Calculated properties

We ran rev-vdW-DF2 on the band of the Si-O stretch of OH bonded to Si (mixed with the bend of OH bonded to Si; the lower in wavenumber of 2 such; one mode per cell) at the reacting site after the step O-H* + Si(nPr)Cl3 → O-Si(nPr)Cl2* + HCl on amorphous SiO2 slab bearing 4.1 OH per square nanometer of surface (1.5 nm² cell) (remark: one small patch, and a learned potential made the glass; the product may have lower forms) and found that its mean bond distance of the stretching bonds is 1.641 angstrom.